At the r²SCAN level, Fe6YGe6 in P6/mmm shows an elastic constant (C11) of 238 GPa, an elastic constant (C12) of 69.6 GPa, an elastic constant (C13) of 53.9 GPa, an elastic constant (C33) of 325 GPa and an elastic constant (C44) of 65.2 GPa. At the r²SCAN level, IrRhCo2Se8 in P2/m shows a mean spins with what they induce (Co) of 1.8 μB.